Calculations on a surface Mo atom (bonded to 10 Mo, and to Si of the adsorbate; 0.1 Å above the adsorbate-free surface's top heavy atom) beside intact adsorbed SiH3 on adsorbate-free Mo(110) (coverage 0.89 per nm²) with r2SCAN ΔSCF on r2SCAN+rVV10 geometries (remark: its lab check passed, but had no case like this; at best metastable, as a reacted form is lower) yield a core-level Mo 3d5/2 binding energy (from the Fermi level, calibrated to one measured line) of 227.67 eV, a core-level Mo 3d5/2 binding-energy shift (relative to the substrate's own line) of -0.23 eV, an initial-state part of the Mo 3d5/2 shift (relative to the substrate's own line) of -0.14 eV and a final-state (screening) part of the Mo 3d5/2 shift (relative to the substrate's own line) of -0.09 eV. With PBEsol ΔSCF on r2SCAN geometries, we obtain for a Mo atom (bonded to 1 O at 2.19 Å, 9 Mo at 2.61 to 3.12 Å and 1 Y at 3.46 Å; bonded to the added Y; in the electrode's outer plane) at Y on Al's site (2.4 Å into the amorphous Al2O3 from the electrode's outer plane) in a stack of Mo(110)/a-Al2O3/Mo(110) (+6.2 O/nm²) (remark: atoms' shifts narrowly missed their lab check; one small model of the interface; the stack has a lower, rebuilt form) a core-level Mo 3d5/2 binding energy (from the Fermi level, calibrated to one measured line) of 228.11 eV, a core-level Mo 3d binding-energy shift (relative to the mean line inside the electrode without the defect) of -0.01 eV, an initial-state part of the Mo 3d shift (relative to the mean line inside the electrode without the defect) of 0.13 eV and a final-state (screening) part of the Mo 3d shift (relative to the mean line inside the electrode without the defect) of -0.14 eV.